DFT results

RPBE on r2SCAN geometries predicts that one impact of a neutral 50 eV Ar atom on rearranged amorphous Si3N4 with F and NH (θi = 0°, aim point 0.1 Å off the centre of the largest gap between the top atoms, impact parameters 0.24 Å to H (1.7 Å below the top) and 0.37 Å to N (2.5 Å below the top), T = 0 K, at the instant of maximum force on the projectile) (remark: not checked against measurements; one trajectory, not a mean; a learned potential made the glass) has a potential energy (relative to the slab at rest and the projectile far away) of 12.76 eV. PBEsol on r2SCAN geometries gives one impact of a neutral 25 eV Ar atom on Si(100)-(2×1), with one H on each dimer atom, after adding 5.1 HF per nm² (incident along the normal, on a line that passes 1.55 Å from F 0.4 Å above the top and 1.44 Å from Si 0.5 Å below the top, slab at 0 K, at the moment of the greatest force on the projectile) (remark: not checked against measurements; one trajectory, not a mean) a potential energy (relative to the slab at rest and the projectile far away) of 3.92 eV. PBEsol on r2SCAN geometries predicts that one impact of a neutral 50 eV Ar atom on Si0.5Ge0.5(100)-(2×1), with one Cl on each dimer atom (incident along the normal, aimed at a point 0.1 Å from the highest Si atom, on a line that passes 0.64 Å from Cl 1.9 Å above the top and 0.10 Å from Si at the top, slab at 0 K, at the moment of the greatest force on the projectile) (remark: not checked against measurements; one trajectory, not a mean) has a potential energy (relative to the slab at rest and the projectile far away) of 19.59 eV.